{"compound": "FePd₃Pt₂", "space_group": "No. 11", "method": "DFT (r2SCAN)", "nearest neighbours (Fe–Pt) [Å]": 2.66, "nearest neighbours (Fe–Pd) [Å]": 2.68, "nearest neighbours (Pd–Pd) [Å]": 2.68}
{"compound": "RnF₄", "space_group": "No. 14", "method": "r²SCAN+rVV10", "nearest neighbours (Rn–F) [Å]": 2.04}
{"compound": "SrZn₂Si₂", "space_group": "No. 129", "method": "DFT (r2SCAN)", "nearest neighbours (Zn–Si) [Å]": 2.45, "nearest neighbours (Sr–Si) [Å]": 3.25}
{"compound": "Na₂TbMoO₄(PO₄)", "space_group": "No. 73", "method": "DFT (r2SCAN)", "nearest neighbours (P–O) [Å]": 1.54, "nearest neighbours (Mo–O) [Å]": 1.76, "nearest neighbours (Na–O) [Å]": 2.27, "nearest neighbours (Tb–O) [Å]": 2.29}
{"compound": "BaCaNi₄Ge₂", "space_group": "No. 187", "method": "DFT (r2SCAN)", "nearest neighbours (Ni–Ge) [Å]": 2.38, "nearest neighbours (Ca–Ni) [Å]": 2.79, "nearest neighbours (Ba–Ni) [Å]": 3.14}
{"compound": "ZnNiTiO(PO₄)₂", "space_group": "No. 62", "method": "r²SCAN+U", "nearest neighbours (P–O) [Å]": 1.51, "nearest neighbours (Ti–O) [Å]": 1.72, "nearest neighbours (Zn–O) [Å]": 1.97, "nearest neighbours (Ni–O) [Å]": 2.00}
{"compound": "ScZrAg4", "space_group": "P4/mmm", "method": "DFT (r2SCAN)", "nearest neighbours (Ag–Ag) [Å]": 2.89, "nearest neighbours (Sc–Ag) [Å]": 2.91, "nearest neighbours (Zr–Ag) [Å]": 2.94}
{"compound": "Y₃Zn₄Sn₄", "space_group": "No. 71", "method": "DFT (r2SCAN)", "nearest neighbours (Zn–Sn) [Å]": 2.52, "nearest neighbours (Y–Sn) [Å]": 3.24, "nearest neighbours (Y–Zn) [Å]": 3.31}
{"compound": "MnSnMoO₆", "space_group": "No. 102", "method": "r²SCAN+U", "nearest neighbours (Mo–O) [Å]": 1.91, "nearest neighbours (Mn–O) [Å]": 1.94, "nearest neighbours (Sn–O) [Å]": 2.01}
{"compound": "MgRuGa", "space_group": "Cmcm", "method": "DFT (r2SCAN)", "nearest neighbours (Ru–Ga) [Å]": 2.47, "nearest neighbours (Mg–Ru) [Å]": 2.69}
{"compound": "Zr₄Pt₂N", "space_group": "No. 227", "method": "DFT (r2SCAN)", "nearest neighbours (Zr–N) [Å]": 2.33, "nearest neighbours (Zr–Pt) [Å]": 2.77}
{"compound": "Ba4InNb3O12", "space_group": "Im-3m", "method": "DFT (r2SCAN)", "nearest neighbours (Nb–O) [Å]": 1.99, "nearest neighbours (In–O) [Å]": 2.15, "nearest neighbours (Ba–O) [Å]": 2.92}
{"compound": "C19H16BrOP", "space_group": "P21", "method": "r²SCAN+rVV10", "nearest neighbours (C–H) [Å]": 1.08, "nearest neighbours (C–O) [Å]": 1.35, "nearest neighbours (C–C) [Å]": 1.39, "nearest neighbours (C–P) [Å]": 1.82, "nearest neighbours (C–Br) [Å]": 1.91}
{"compound": "LaPtCuGa2", "space_group": "P4/nmm", "method": "DFT (r2SCAN)", "nearest neighbours (Cu–Ga) [Å]": 2.48, "nearest neighbours (Pt–Ga) [Å]": 2.50, "nearest neighbours (La–Cu) [Å]": 3.30}
{"compound": "C14 Laves phase ErOs₂", "method": "DFT (r2SCAN)", "nearest neighbours (Os–Os) [Å]": 2.55, "nearest neighbours (Er–Os) [Å]": 3.09}
{"compound": "FrNpSe₃", "space_group": "No. 221", "method": "r²SCAN+rVV10", "nearest neighbours (Np–Se) [Å]": 2.75, "nearest neighbours (Fr–Se) [Å]": 3.89}
{"compound": "La3RhSn5", "space_group": "P-62m", "method": "DFT (r2SCAN)", "nearest neighbours (Rh–Sn) [Å]": 2.91, "nearest neighbours (La–Rh) [Å]": 3.03, "nearest neighbours (Sn–Sn) [Å]": 3.13}
{"compound": "Mn₅SnO₈", "space_group": "No. 5", "method": "r²SCAN+U", "nearest neighbours (Mn–O) [Å]": 1.89, "nearest neighbours (Sn–O) [Å]": 1.99}
{"compound": "Mg2ZnCrN4", "space_group": "I-42m", "method": "DFT (r2SCAN)", "nearest neighbours (Cr–N) [Å]": 1.74, "nearest neighbours (Mg–N) [Å]": 2.05, "nearest neighbours (Zn–N) [Å]": 2.06}
{"compound": "Ti4CuZn5", "space_group": "P4/mmm", "method": "DFT (r2SCAN)", "nearest neighbours (Cu–Zn) [Å]": 2.54, "nearest neighbours (Ti–Zn) [Å]": 2.78}
{"compound": "AuSn₂SeS₃", "space_group": "No. 166", "method": "r²SCAN+rVV10", "nearest neighbours (Au–S) [Å]": 2.37, "nearest neighbours (Sn–S) [Å]": 2.59, "nearest neighbours (Sn–Se) [Å]": 2.74}
{"compound": "Rb₂Tl₂CdF₆", "space_group": "No. 12", "method": "DFT (r2SCAN)", "nearest neighbours (Cd–F) [Å]": 2.23, "nearest neighbours (Tl–F) [Å]": 2.59, "nearest neighbours (Rb–F) [Å]": 2.76}
{"compound": "C₄H₂N₂O₂STl₂", "space_group": "No. 14", "method": "r²SCAN+rVV10", "nearest neighbours (Tl–N) [Å]": 2.80}
{"compound": "Pa₂N₂Po", "space_group": "No. 139", "method": "DFT (r2SCAN)", "nearest neighbours (Pa–N) [Å]": 2.30, "nearest neighbours (Pa–Po) [Å]": 3.49}